Simulation summary

According to r2SCAN on HSE06 geometries, Mn on Ga's site next to interstitial Be in wurtzite GaN [P63mc] (charge +2, spin 2, about Cs symmetry, nucleus: Ga with 4 N at 1.94 to 1.95 Å, 3.18 Å from the atom with the most spin, mean of 2 alike) (remark: the isotropic part lacks core polarization; in a test radical the isotropic part was over 25% off the all-electron value) has a ⁶⁹Ga isotropic hyperfine coupling of 17.0 MHz and a dipolar hyperfine coupling T(⁶⁹Ga) (A∥ = A_iso + 2T) of 1.09 MHz.

According to r2SCAN on HSE06 geometries, a substitutional Tc impurity at the Ga site in monoclinic gallium(III) oxide (charge +1, spin 3/2, on the Ga site with 6 O at a mean 2.00 Å, about Cs symmetry, nucleus: Ga with 4 O at 1.82 to 1.89 Å, 3.36 Å from the atom with the most spin) (remark: the isotropic part lacks core polarization; in a test radical the isotropic part was over 25% off the all-electron value) has a ⁶⁹Ga isotropic hyperfine coupling of 15.4 MHz and a dipolar hyperfine coupling T(⁶⁹Ga) (A∥ = A_iso + 2T) of 1.09 MHz.